Calculations on non-crystalline Ge0.27Si0.42Te0.05Se0.26 with r²SCAN with HSE06's shift (remark: a learned potential made the glass) yield a n(1550 nm) of 3.549.